When Mg2NiPdGa4 [Amm2] is calculated with r²SCAN, the principal EFG component V<sub>zz</sub> at the Ni site is 1.25 ×10²¹ V/m², the asymmetry parameter η of the Ni EFG tensor is 0.30, the abs(C<sub>Q</sub>) for Ni is 4.88 MHz, the highest pure quadrupole resonance frequency of nickel is 2.48 MHz, the principal EFG component V<sub>zz</sub> at the Pd site is 3.19 ×10²¹ V/m² and the asymmetry parameter η of the Pd EFG tensor is 0.16. When C<sub>8</sub>H<sub>10</sub>O<sub>8</sub>P<sub>2</sub>U [P2<sub>1</sub>/c, #14] is calculated with r2SCAN+rVV10, the ratio of bulk to shear moduli (K/G) is 1.45, the speed of sound (longitudinal) is 3.70 km/s, the sound velocity v<sub>T</sub> (shear mode) is 2.22 km/s, the average sound speed v<sub>avg</sub> is 2.45 km/s, the θ<sub>Debye</sub> is 332 K and the glass limit of κ<sub>lat</sub> is 0.93 W/m·K. When rock-salt TlBr [Fm-3m] is calculated with r2SCAN+rVV10, the 6s-projected electron count per Tl site in the occupied bands is 1.9, the centroid of the occupied Tl 6s PDOS (E<sub>VBM</sub> = 0) is -3.94 eV, the 6p-projected electron count per Tl site in the occupied bands is 0.8, the 4p-projected electron count per Br site in the occupied bands is 5.4 and the centroid of the occupied Br 4p PDOS (E<sub>VBM</sub> = 0) is -2.08 eV. We ran r²SCAN on BaAg<sub>2</sub>Al [R-3m, #166] and found that its CIELAB lightness L* is 85, its CIELAB a* (+ red, − green) is -5, its CIELAB b* is 23 and its C* (CIELAB color) is 23. When Nb2PtTe6 [C2/m] is calculated with r2SCAN+rVV10, the distance between the nearest platinum and tellurium atoms is 2.62 angstrom and the distance between the nearest niobium and tellurium atoms is 2.81 angstrom. When Sc<sub>2</sub>NiPd [P4/mmm, #123] is calculated with r²SCAN, the plasma energy ħω_p is 6.51 eV, the rms Fermi velocity ⟨v_F²⟩^(1/2) is 6.57 ×10⁵ m/s, the ρλ is 7.72 ×10⁻¹⁶ Ω m², the lowest Drude plasma frequency is 6.48 eV, the Drude plasma energy (maximum over directions) is 6.52 eV and the ρλ product along the best axis is 7.69 ×10⁻¹⁶ Ω m². When CaFe<sub>5</sub>O<sub>7</sub> [Cmcm, #63] is calculated with r2SCAN+U shifted to the HSE06 gap, the theoretical E<sub>onset</sub> − E<sub>g</sub> is 0.05 eV, the direct absorption onset at α = 10 μm⁻¹ is 1.74 eV, the direct optical absorption coefficient α at λ = 589 nm is 8.0 per μm and the ideal PCE at 0.5 μm absorber thickness (direct transitions only) is 26.7 %. When CaIr [P6<sub>3</sub>/mmc, #194] is calculated with r²SCAN, the unscreened intraband plasma energy is 5.87 eV, the lowest unscreened intraband plasma energy over electric-field directions is 1.98 eV, the position of the lowest plasmon resonance is 10.66 eV, the threshold photon energy ħω_ib for interband absorption is 1.22 eV, the opaque-surface solar absorptance α<sub>sol</sub> is 54 % and the visible transmittance T<sub>vis</sub> at a film thickness of 10 nm is 36 %. When FeNi<sub>2</sub>Rh [I4/mmm, #139] is calculated with r²SCAN, the magnetisation μ<sub>0M</sub> is 1.35 T and the DOS spin polarization at E<sub>F</sub> is -18 %. When Sr<sub>2</sub>Ag<sub>2</sub>Ge [C2/m, #12] is calculated with r²SCAN, the CIELAB lightness L* is 78, the CIELAB a* (+ red, − green) is -3, the CIELAB b* is 8 and the C* (CIELAB color) is 8. We ran r²SCAN on Sc<sub>2</sub>ZrIr [Cmcm, #63] and found that its maximum ρλ over the transport axes is 41.5 ×10⁻¹⁶ Ω m². When AlVO<sub>3</sub> [P2<sub>1</sub>/m, #11] is calculated with r²SCAN, the average vanadium spin moment with its induced spin polarisation included is 1.9 Bohr magnetons.